Simulation summary

Crystal	Symmetry	System	Method	Remark	Result
Mo3 Si1	Pm-3n	Cu_Mo defect	DFT (r2SCAN)	not checked against measurements	E_f − E_f,min for Cu sites, Mo-rich limit bounded by zero native defect formation energy 2.94 eV; E_f − E_f,min for Cu sites, Si-rich limit bounded by zero native defect formation energy 0.00 eV; formation energy relative to the most stable Cu site, at the midpoint of the chemical potential range 1.00 eV
Si2 W1	I4/mmm	Cu_Si defect	DFT (r2SCAN)	not checked against measurements	E_f − E_f,min for Cu sites, W-rich limit bounded by zero native defect formation energy 0.00 eV; E_f − E_f,min for Cu sites, Si-rich limit bounded by zero native defect formation energy 2.37 eV; formation energy relative to the most stable Cu site, at the midpoint of the chemical potential range 0.00 eV
Al3 Ni2	P-3m1	Cu_Al defect, the 2d Al site	RPBE	not checked against measurements	E_f − E_f,min for Cu sites, Ni-rich limit bounded by zero native defect formation energy 0.59 eV; E_f − E_f,min for Cu sites, Al-rich limit bounded by zero native defect formation energy 1.93 eV; formation energy relative to the most stable Cu site, at the midpoint of the chemical potential range 1.19 eV
Si2 Zr1	Cmcm	Cu_Si defect, the 4c Si site whose nearest neighbor is Si at 2.39 Å	DFT (PBEsol)	not checked against measurements	E_f − E_f,min for Cu sites, Zr-rich limit bounded by zero native defect formation energy 0.01 eV; E_f − E_f,min for Cu sites, Si-rich limit bounded by zero native defect formation energy 0.81 eV; formation energy relative to the most stable Cu site, at the midpoint of the chemical potential range 0.01 eV
Ru2Al3	I4/mmm	Cu on Al's site, the 4e Al site	DFT (r2SCAN)	not checked against measurements	E_f − E_f,min for Cu sites, Ru-rich limit bounded by zero native defect formation energy 0.00 eV; E_f − E_f,min for Cu sites, Al-rich limit bounded by zero native defect formation energy 2.11 eV; formation energy relative to the most stable Cu site, at the midpoint of the chemical potential range 0.34 eV
Nb1 Si2	P6₂22	Cu_Si defect	DFT (r2SCAN)	not checked against measurements	E_f − E_f,min for Cu sites, Nb-rich limit bounded by zero native defect formation energy 0.00 eV; E_f − E_f,min for Cu sites, Si-rich limit bounded by zero native defect formation energy 2.43 eV; formation energy relative to the most stable Cu site, at the midpoint of the chemical potential range 0.00 eV
Co1 Si2	Fm-3m	Cuᵢ defect	DFT (PBEsol)	not checked against measurements	E_f − E_f,min for Cu sites, Co-rich limit bounded by zero native defect formation energy 0.38 eV; E_f − E_f,min for Cu sites, Si-rich limit bounded by zero native defect formation energy 1.24 eV; formation energy relative to the most stable Cu site, at the midpoint of the chemical potential range 0.81 eV
Al1 Ir1	Pm-3m	Cu_Ir defect	DFT (PBEsol)	not checked against measurements	E_f − E_f,min for Cu sites, Ir-rich limit bounded by zero native defect formation energy 1.00 eV; E_f − E_f,min for Cu sites, Al-rich limit bounded by zero native defect formation energy 0.66 eV; formation energy relative to the most stable Cu site, at the midpoint of the chemical potential range 0.83 eV
Al1 Ni1	Pm-3m	Cu_Al defect	DFT (r2SCAN)	not checked against measurements	E_f − E_f,min for Cu sites, Ni-rich limit bounded by zero native defect formation energy 0.00 eV; E_f − E_f,min for Cu sites, Al-rich limit bounded by zero native defect formation energy 1.27 eV; formation energy relative to the most stable Cu site, at the midpoint of the chemical potential range 0.24 eV
Al1 Rh1	Pm-3m	Cu_Rh defect	DFT (r2SCAN)	not checked against measurements	E_f − E_f,min for Cu sites, Rh-rich limit bounded by zero native defect formation energy 2.51 eV; E_f − E_f,min for Cu sites, Al-rich limit bounded by zero native defect formation energy 0.00 eV; formation energy relative to the most stable Cu site, at the midpoint of the chemical potential range 0.87 eV
Pt1 Si1	Pnma	Cu_Pt defect	DFT (PBEsol)	not checked against measurements; the crystal distorts easily, so it may depend on the cell	E_f − E_f,min for Cu sites, Pt-rich limit bounded by zero native defect formation energy 1.29 eV; E_f − E_f,min for Cu sites, Si-rich limit bounded by zero native defect formation energy 0.00 eV; formation energy relative to the most stable Cu site, at the midpoint of the chemical potential range 0.33 eV
Al3 Ti1	I4/mmm	Cu_Al defect, the 4d Al site, D022 structure	DFT (PBEsol)	not checked against measurements	E_f − E_f,min for Cu sites, Al-rich limit bounded by zero native defect formation energy 0.96 eV; E_f − E_f,min for Cu sites, Ti-rich limit bounded by zero native defect formation energy 0.00 eV; formation energy relative to the most stable Cu site, at the midpoint of the chemical potential range 0.00 eV